DFT results

rhombohedral Pd5Pb (space group R-3m); DFT (r2SCAN); formation energy per atom: -0.19 eV/atom
monoclinic Cu3O4 (space group C2/m); r²SCAN+U+rVV10; bulk modulus B: 136 GPa
hexagonal ThMg27B56 (space group P6/m); DFT (r2SCAN); volume per atom: 9.8 Å3/atom
trigonal Zn3Re4O17 (space group P-3m1); DFT (r2SCAN); net magnetization: 0.00 μB per atom